(112̄0)-oriented Cu₆Ge surface (R3̄m, rhombohedral), top layer Cu₆Ge, then Cu₆Ge / r²SCAN / E_vac − E_F 4.86 eV
(32̄1̄2)-oriented Hf₆InN surface (R3̄, rhombohedral), top layer Hf₆InN, then Hf₆InN / r²SCAN / E_vac − E_F 3.75 eV
(001)-oriented Y₂FeGa₈ surface (P4/mmm, tetragonal), top layer 2 Ga, then Fe / r²SCAN / E_vac − E_F 4.14 eV
(111)-oriented Mn surface (P4₁32, cubic), top layer 3 Mn, then Mn / r²SCAN / E_vac − E_F 4.01 eV [experiment: Mn (bcc): work function 4.1 eV]
(001)-oriented Sr₂Pt₂In surface (C2/c, monoclinic), top layer half a plane of In, then Sr / r²SCAN / E_vac − E_F 2.85 eV
(100)-oriented DyCrO₄ zircon surface, top layer O, then DyCrO₂ / r²SCAN / E_vac − E_F 5.18 eV
(100)-oriented cubic Laves phase LaMg₂ surface, top layer half a plane of Mg, then La / r²SCAN / E_vac − E_F 3.18 eV
Sc10Ge6C (P-31m), (0001) surface, ending in 2 Sc over 3 Ge / r²SCAN / E_vac − E_F 2.28 eV
(100)-oriented ZrSnTe surface (P4/nmm, tetragonal), top layer ZrSnTe, then ZrSnTe / r²SCAN / E_vac − E_F 4.40 eV
SrPt5 (P6/mmm), (10-11) surface, ending in Pt over Pt and SrPt2 / r²SCAN / E_vac − E_F 4.77 eV
(101)-oriented NdPd₂Si₂ surface (I4/mmm, tetragonal), top layer Pd, then Si / r²SCAN / E_vac − E_F 4.88 eV
CaMg2Rh (Pnma), (010) surface, ending in Mg over CaRh / r²SCAN / E_vac − E_F 3.26 eV
(103)-oriented YCo₂B₂ surface (I4/mmm, tetragonal), top layer Co, then B / r²SCAN / E_vac − E_F 3.91 eV
HfTe5 (Cmcm), (041) surface, ending in Te (out of 3 Te) over Te, Hf, Te, 3 Te, 2 Te (out of 3 Te) and Te / r2SCAN+rVV10 / E_vac − E_F 4.75 eV
(001)-oriented Sr₂YRh₄Sn₃ surface (P4̄m2, tetragonal), top layer half a plane of Sr, then Sn / r²SCAN / E_vac − E_F 2.54 eV
(101̄)-oriented La₄PTe₂S surface (P2/m, monoclinic), top layer La, then PTe / r2SCAN+rVV10 / E_vac − E_F 2.86 eV
Mo3B2 (P4/mbm), (110) surface, ending in half a plane of B over Mo / r²SCAN / E_vac − E_F 4.84 eV
(001)-oriented SrNiGe surface (Pnma, orthorhombic), top layer Sr, then Ge / r²SCAN / E_vac − E_F 2.59 eV
CaCuBi (P63/mmc), (10-12) surface, ending in CuBi over 2 Ca / r2SCAN+rVV10 / E_vac − E_F 3.52 eV
(001)-oriented La₂Rh₃IrGe₄ surface (P4̄m2, tetragonal), top layer Ge, then 2 Rh / r²SCAN / E_vac − E_F 4.68 eV
(112)-oriented LaCo₂AsN surface (Cmcm, orthorhombic), top layer Co, then As / r²SCAN / E_vac − E_F 3.42 eV
(111)-oriented Li₂PtSb surface (F4̄3m, cubic), top layer Li, then Sb / r²SCAN / E_vac − E_F 2.86 eV
(101)-oriented Mn₅GeB₂ surface (I4/mcm, tetragonal), top layer half a plane of Mn, then Mn and B / r²SCAN / E_vac − E_F 4.03 eV
(100)-oriented C15 EuAl₂ surface, top layer 2 Al, then Eu / r²SCAN / E_vac − E_F 3.84 eV